DFT results

Compound & Symmetry & Method & Remark & ΔEf [eV/atom] \\
\hline
rhombohedral Zr₁₂AlGaO₂ & R3̄, no. 148 & LAK & doubtful: it includes the strain energy of another functional's geometry & -0.81 \\